Simulation summary

[HISS] Li2Nb2Se3S (P3m1, No. 156), (11-20) surface, 8.6 Å thick film: ionization potential = 4.84 eV
[HSE06] CuVO3 (Cm, No. 8), (0 1 0) surface, 11.0 Å thick film: ionization potential = 5.08 eV
[PBEsol] Rb2TeO2F4 (C2/m, No. 12), (1 1 0) surface, 15.6 Å thick film: ionization potential = 5.78 eV
[LAK] NiO2 (R-3m, No. 166), atomically thin sheet, 3L: ionization potential = 8.82 eV
[HSE06] PbS (P63/mmc), (11-20) surface, 4.1 Å film: ionization potential = 5.22 eV [expt.: PbS (Fm-3m): ionisation energy 5 eV (photoemission threshold)]
[HSE06] Mo4S5Se2Te, neutral Te_Se defect (site 2 of 2) in a sheet, periodic cell with 36 atoms (remark: doubtful): ionization potential = 5.62 eV
[r2SCAN] Ag2PdO2 (C2/m), (110) surface, 11.3 Å film: ionization potential = 5.72 eV
[PBEsol] Rb2ZrBr6 (Fm-3m, No. 225), (1 1 1) surface, 18.4 Å thick film: ionization potential = 6.27 eV
[PBEsol] Ga5PAs3Sb (Imm2, No. 44), (0 1 0) surface, 4.0 Å thick film: ionization potential = 4.80 eV
[HISS+SOC] Mg2Pb2Se3Te (P1), (010) surface, 8.3 Å film: ionization potential = 5.38 eV
[r2SCAN] BaAgSbSe3 (P21/m, No. 11), (0 0 1) surface, 9.0 Å thick film: ionization potential = 5.54 eV
[PBEsol] MgYAlGe2 (P3m1), (11-20) surface, 4.2 Å film: ionization potential = 4.18 eV
[HSE06] rutile SnO2, (1 0 1) surface, 8.0 Å thick film: ionization potential = 8.26 eV [expt.: SnO2 (P42/mnm): ionisation energy 7.9 eV (valence band maximum relative to vacuum)]
[LDA] MgZn4Se5 (I-4), (100) surface, 4.5 Å film: ionization potential = 5.91 eV
[r2SCAN+rVV10] Cs2SnBr4I2 (I4/mmm, No. 139), (1 0 1) surface, 12.8 Å thick film: ionization potential = 6.11 eV
[HISS+SOC] BaMgSi (Pnma, No. 62), (0 1 0) surface, 7.1 Å thick film: ionization potential = 3.12 eV
[HSE06] Rb4IrO4 (I4/m, No. 87), (1 0 0) surface, 12.2 Å thick film (remark: not the ground state): ionization potential = 2.13 eV
[r2SCAN] Ga5NP3As (R3m), (11-20) surface, 7.5 Å film: ionization potential = 5.53 eV
[HISS] Ga2PAs, slab model of the (010) surface, ~14 Å thick ({11-20} of the parent hexagonal lattice), outermost As replaced by N: ionization potential = 4.98 eV
[HSE12s] Pt2Se3Te (Pm, No. 6), atomically thin sheet, 2L (remark: doubtful: this k-mesh is coarse for a metal): ionization potential = 4.60 eV
[WC] AuGaSe2 (I-42m, No. 121), (1 0 1) surface, 5.1 Å thick film: ionization potential = 5.72 eV
[LDA] CuGaOS (P21/c, No. 14), (0 0 1) surface, 14.7 Å thick film: ionization potential = 5.01 eV
[HISS] PtSe2Br2, neutral Se-on-Br antisite in a sheet, 20-atom cell (remark: doubtful): ionization potential = 6.74 eV
[HSE12] In4AlN2As3 (R3m, No. 160), (11-20) surface, 5.9 Å thick film (remark: doubtful: this k-mesh is coarse for a metal): ionization potential = 5.58 eV